{"compound": "antifluorite K₂Te(331) slab", "system": "K-terminated, with Te beneath", "method": "r2SCAN+rVV10", "shift of the outer K atoms toward the vacuum, relative to the slab midplane [Å]": -0.01}
{"compound": "Zn₄P₆ON₁₂", "space_group": "I4̄3m", "system": "Zn-site vacancy", "method": "r2SCAN with HSE06 band edges", "number of unpaired electrons (q = +2)": 0.00, "number of unpaired electrons (q = 0)": 2, "number of unpaired electrons (q = -1)": 1, "number of unpaired electrons (q = -2)": 0.00}
{"compound": "Zr₂SiAsTe₂", "space_group": "P4̄m2", "method": "r2SCAN+rVV10", "density of states at the Fermi energy including spin-orbit interaction [per eV per atom]": 0.23}
{"compound": "Ni₃Ge₀.₂₅Fe₀.₇₅", "space_group": "Pm3̄m", "system": "disordered solid solution", "method": "DFT (r2SCAN)", "average Ni–Ge nearest-neighbor distance [Å]": 2.50, "average Ni–Fe nearest-neighbor distance [Å]": 2.49}
{"compound": "MgZnSe2", "space_group": "I-42d", "method": "r2SCAN+rVV10", "ΔE_f [eV per atom]": -1.13}
{"compound": "CuAg₂PS₄", "space_group": "I4̄", "method": "DFT (r2SCAN)", "ΔE_f [eV per atom]": -0.29}
{"compound": "V₆Fe₄Ca₃O₂₄(010) slab", "space_group": "P1̄", "system": "O-terminated, with FeO₂ beneath, from the bulk band edges", "method": "r2SCAN+U", "IP [eV]": 7.29}
{"compound": "CrBaP₂O₇(011) slab", "space_group": "P1̄", "system": "O-terminated, with O and Ba beneath", "method": "r2SCAN+U", "atom-projected moment m of the Cr atoms closest to the surface [μB]": 3.02}